{"compound": "gaseous Ge(MeCp)2", "system": "name: bis(methylcyclopentadienyl)germanium", "method": "ωB97M-V//ωB97X-D3(BJ)", "Ge 4p character of the excess-electron orbital in the rearranged anion [%]": 87, "C 2p character of the excess-electron orbital in the rearranged anion [%]": 10, "√⟨r²⟩ for the orbital holding the added electron in the rearranged anion [Å]": 2.1}